Simulation summary

crystal & system & functional & result \\
\hline
intermediate complex on the reactant side of the transition state for the gas-phase insertion WCl$_{5}$ + SiCl$_{2}$ → W(SiCl$_{3}$)Cl$_{4}$ & doublet & ωB97X-D3(BJ) & entropy at 298 K and 1 bar relative to the separated reactants -163.9 J/(mol K); W-Cl distance (additional bond between the two reactants) 2.49 Å; W-Cl Mayer bond order (additional bond between the two reactants) 0.56; total Hirshfeld charge on the first reactant's atoms 0.03 e; net spin population on the first reactant's atoms 0.95 \\
product adduct of the vapor-phase abstraction step TaI$_{5}$ + CH$_{3}$ → TaI$_{4}$ + CH$_{3}$I & doublet & ωB97X-D3(BJ) & entropy at 298 K and 1 bar relative to the separated reactants -129.4 J/(mol K); total Hirshfeld charge on the first reactant's atoms -0.07 e; net spin population on the first reactant's atoms 0.99 \\
reactant-side complex (C$_{6}$H$_{5}$NH$_{2}$ + Si(OCH$_{3}$)(OSiH$_{3}$)$_{3}$ → CH$_{3}$OH + Si(OSiH$_{3}$)$_{3}$(NHC$_{6}$H$_{5}$), gas phase) & singlet; second reactant: a molecular model of a methoxy group; surface modeled: silica & ωB97X-D3(BJ) & entropy at 298 K and 1 bar relative to the separated reactants -197.6 J/(mol K); total Hirshfeld charge on the first reactant's atoms 0.10 e \\
pre-reactive complex for gas-phase ligand exchange between Al(CH$_{3}$)$_{2}$Cl and SiH$_{2}$Cl$_{2}$ to form AlH(CH$_{3}$)Cl and SiHCl$_{2}$CH$_{3}$ & singlet & ωB97X-D3(BJ) & entropy at 298 K and 1 bar relative to the separated reactants -158.2 J/(mol K); Al-Cl distance (additional bond between the two reactants) 2.55 Å; Al-Cl Mayer bond order (additional bond between the two reactants) 0.32; total Hirshfeld charge on the first reactant's atoms -0.17 e \\
intermediate of the gas-phase ligand exchange Cu(iPr-amd) + AlH(CH3)2 → CuH + Al(iPr-amd)(CH3)2 & singlet, with both the old and the new bonds; iPr-amd: N,N'-diisopropylacetamidinate & ωB97X-D3(BJ) & entropy at 298 K and 1 bar relative to the separated reactants -208.9 J/(mol K); Cu-Al distance (additional bond between the two reactants) 2.41 Å; Cu-Al Mayer bond order (additional bond between the two reactants) 0.40; total Hirshfeld charge on the first reactant's atoms 0.25 e \\
intermediate of the gas-phase reaction HfCp2Cl2 + HOSiH2OSiH2OH → Hf(OSiH2OSiH2OH)CpCl2 + CpH & singlet, whose only reacting bonds are the old H-O and the new Hf-O and the new H-C; path: direct proton transfer from the second OH; second reactant: a molecular model of a pair of neighbouring silanols; surface modeled: silica & ωB97X-D3(BJ) & entropy at 298 K and 1 bar relative to the separated reactants -196.6 J/(mol K); Hf-O distance (additional bond between the two reactants) 1.98 Å; Hf-O Mayer bond order (additional bond between the two reactants) 0.93; total Hirshfeld charge on the first reactant's atoms 0.12 e \\
intermediate in the gas-phase formation of HfClI$_{3}$ and Al(CH$_{3}$)$_{2}$I from HfI$_{4}$ and Al(CH$_{3}$)$_{2}$Cl via ligand exchange & singlet, with both the old and the new bonds & ωB97X-D3(BJ) & entropy at 298 K and 1 bar relative to the separated reactants -163.4 J/(mol K); total Hirshfeld charge on the first reactant's atoms 0.03 e \\
intermediate on the gas-phase potential energy surface for RhCl(PF3)2 + SiH2Cl2 → Rh(SiHCl2)(PF3)2 + HCl & singlet, whose only reacting bonds are the old Rh-Cl and the new Rh-Si & ωB97X-D3(BJ) & entropy at 298 K and 1 bar relative to the separated reactants -167.0 J/(mol K); Rh-H distance (additional bond between the two reactants) 1.57 Å; Rh-H Mayer bond order (additional bond between the two reactants) 0.73; total Hirshfeld charge on the first reactant's atoms 0.12 e \\